{"formula": "tetragonal CaO4SrTi", "sg": "P4/nmm", "case": "compare: mixture", "xc": "LDA against the same mixture relaxed again", "LDA decomposition energy (compound minus competing-phase mixture) [meV/atom]": 51}
{"formula": "TiCo3", "sg": "I4/mmm", "case": "compare: mixture", "xc": "LDA against the same mixture relaxed again", "LDA decomposition energy (compound minus competing-phase mixture) [meV/atom]": -33}
{"formula": "hexagonal BiSeY2", "sg": "P63/mmc", "case": "compare: mixture", "xc": "LDA against the same mixture relaxed again", "LDA decomposition energy (compound minus competing-phase mixture) [meV/atom]": 31}
{"formula": "cubic Ni2SnZr", "sg": "Fm-3m", "case": "compare: mixture", "xc": "LDA against the same mixture relaxed again", "LDA decomposition energy (compound minus competing-phase mixture) [meV/atom]": 57}
{"formula": "orthorhombic B2NiTi2", "sg": "Cmmm", "case": "compare: mixture", "xc": "LDA against the same mixture relaxed again", "LDA decomposition energy (compound minus competing-phase mixture) [meV/atom]": 33}
{"formula": "trigonal Bi2O6Sn", "sg": "P312", "case": "compare: mixture", "xc": "LDA against the same mixture relaxed again", "LDA decomposition energy (compound minus competing-phase mixture) [meV/atom]": 60}
{"formula": "orthorhombic PbPd9", "sg": "Cmmm", "case": "compare: mixture", "xc": "LDA against the same mixture relaxed again", "LDA decomposition energy (compound minus competing-phase mixture) [meV/atom]": 17}
{"formula": "tetragonal Dy2Ge2Sc", "sg": "P4/mbm", "case": "compare: mixture", "xc": "LDA against the same mixture", "LDA decomposition energy (compound minus competing-phase mixture) [meV/atom]": 3}
{"formula": "tetragonal GeRaTe4Tl2", "sg": "P-421c", "case": "compare: mixture", "xc": "LDA against the same mixture relaxed again", "LDA decomposition energy (compound minus competing-phase mixture) [meV/atom]": -3}
{"formula": "rhombohedral AlC2NaO6", "sg": "R-3", "case": "compare: mixture", "xc": "LDA against the same mixture relaxed again", "LDA decomposition energy (compound minus competing-phase mixture) [meV/atom]": -122}
{"formula": "rhombohedral Be17Fe2", "sg": "R-3m", "case": "compare: mixture", "xc": "LDA against the same mixture relaxed again", "LDA decomposition energy (compound minus competing-phase mixture) [meV/atom]": -33}
{"formula": "cubic CuGa2Ni3Ta2", "sg": "Pn-3m", "case": "compare: mixture", "xc": "LDA against the same mixture relaxed again", "LDA decomposition energy (compound minus competing-phase mixture) [meV/atom]": 75}